With r²SCAN+rVV10, we obtain for K3PtP2 [C2/c] a hyperbolic bandwidth of 0.76 eV and a ⟨ε2^inter⟩ (800–2500 nm) of 0.58.
With r²SCAN, we obtain for TmPdZn [P-62m] a hyperbolic bandwidth of 0.00 eV and a ⟨ε2^inter⟩ (800–2500 nm) of 51.
With r²SCAN, we obtain for La2Pd2Zn15 [R-3m] a hyperbolic bandwidth of 0.00 eV and a ⟨ε2^inter⟩ (800–2500 nm) of 61.
With r²SCAN, we obtain for ScV3B8 [P6/mmm] a hyperbolic bandwidth of 0.00 eV and a ⟨ε2^inter⟩ (800–2500 nm) of 41.